Calculated properties

rock-salt SnP [Fm-3m] was studied in PBE+D3(BJ), where its density of states within about 0.2 eV of the Fermi level equals 0.318 states/eV per atom.
VRh2Sn [I4/mmm] (+0.5% biaxial strain in the (001) plane) was studied in SCAN, where its density of states within about 0.2 eV of the Fermi level equals 0.679 states/eV per atom, its mean Fermi velocity equals 3.148 10⁵ m/s, its spin polarisation near the Fermi level equals 59.91 %, its largest spin moment on one atom equals 1.643 μB, its energy relative to the unstrained cell equals 0.405 meV/atom and its mean in-plane stress, positive in tension equals 1.274 GPa.
Within rVV10, Cu3GeO4 [No. 8] (using the Sn3GeO4 cell parameters) is found to have a density of states within about 0.2 eV of the Fermi level of 0.773 states/eV per atom, a spin polarisation near the Fermi level of 2.53 % and a largest spin moment on one atom of 0.090 μB.
HFeS2 [No. 63] (at 9 GPa) was studied in DFT-PBE (remark: doubtful), where its density of states within about 0.2 eV of the Fermi level equals 0.752 states/eV per atom.
Fe3Co3Pb2C2 [No. 47] was studied in DFT-PBEsol, where its density of states within about 0.2 eV of the Fermi level equals 1.057 states/eV per atom, its spin polarisation near the Fermi level equals -14.99 % and its largest spin moment on one atom equals 1.530 μB.
Within DFT (LDA), CoNiCu2 [P3m1] (-2.4% biaxial strain in the (0001) plane, other dimensions held) is found to have a density of states within about 0.2 eV of the Fermi level of 0.675 states/eV per atom, a spin polarisation near the Fermi level of -32.65 % and a largest spin moment on one atom of 1.515 μB.
Within revPBE, HfZr [No. 187] (under biaxial strain of -1% in the (0001) plane) is found to have a density of states within about 0.2 eV of the Fermi level of 0.912 states/eV per atom, a mean Fermi velocity of 3.094 10⁵ m/s, an energy relative to the unstrained cell of 2.843 meV/atom and a mean in-plane stress, positive in tension of -1.816 GPa.
Within SCAN, Rb2CdHfS4 [No. 187] (remark: doubtful: the average over energy may be far from the value at the Fermi level itself, and can even change the other way) is found to have a density of states within about 0.2 eV of the Fermi level of 0.430 states/eV per atom.
Sr5Hg4Al [No. 123] was studied in DFT-PBE, where its density of states within about 0.2 eV of the Fermi level equals 0.623 states/eV per atom.
Pd3Cu3Al2 [No. 166] (at 4 GPa) was studied in DFT-r2SCAN, where its density of states within about 0.2 eV of the Fermi level equals 0.332 states/eV per atom.
Within WC+SOC, hcp palladium is found to have a density of states within about 0.2 eV of the Fermi level of 2.250 states/eV per atom.
Within optB88-vdW, SrZrNi2Ga2 [No. 44] (at 0.5 GPa) is found to have a density of states within about 0.2 eV of the Fermi level of 0.740 states/eV per atom.